First-principles data

According to DFT-PBEsol, MgTi2RuH4 (space group P4/mmm) has a volume of 9 Å³ per atom.
In the lab, LiBeF3 (phase not stated) shows a refractive index of 1.35. At the r2SCAN, of the electrons alone, at long wavelengths level, LiBeF3 (space group C2/c) shows a birefringence of 0.005 and a refractive index of 1.397.
In experiments on AgAuS (petrovskaite), the density is 9.44 g/cm³ (X-ray density). According to DFT-PBEsol, AgAuS (space group C2/m) has a density of 9.64 g/cm³.
At the r2SCAN+rVV10 level, RbSO4F (space group P-1) shows a volume of 15 Å³ per atom.
According to DFT-r2SCAN, AlWO4 (space group Immm) has a theoretical least direct gap of 1.48 eV.
In the lab, BaO (phase not stated) shows an electron mass of 0.59 m_e (600 K, Hall mobility). According to DFT-r2SCAN, BaO (space group F-43m) has a mean electron mass of 0.42 electron masses.
At the r2SCAN+rVV10 level, TlCl (space group Cmcm) shows a lowest optical vibration at Γ of 24 cm⁻¹, a highest vibration at Γ, with the longitudinal shift of 179 cm⁻¹ and a least principal static permittivity of 16.69.
According to DFT-r2SCAN, Li2NH (space group P21/m) has a volume of 8 Å³ per atom.